Calculated properties

| formula | space group | theory | L* value | a* coordinate in CIELAB color space | colour coordinate b* | CIE 1976 a,b chroma |
|---|---|---|---|---|---|---|
| La4Pd12Si | Im-3m | DFT (r2SCAN) | 73 | -2 | -3 | 3 |
| HfSi₂ | Fddd | DFT (r2SCAN) | 78 | -1 | 1 | 2 |
| K₂RhN₂ | P3̄m1 | DFT (r2SCAN) | 74 | -2 | -1 | 2 |
| Ag₆Ga | R3̄m | DFT (r2SCAN) | 91 | 2 | 15 | 15 |
| PdCu₂Ga₈ | C2/m | DFT (r2SCAN) | 91 | 0.00 | 1 | 1 |
| Sc6NS2 | P21/c | DFT (r2SCAN) | 71 | 0.00 | 6 | 6 |
| AgSeS | P2/m | DFT (r2SCAN) | 42 | 14 | -5 | 15 |
| Y6Se3S2 | R-3m | r2SCAN+rVV10 | 78 | 3 | 32 | 32 |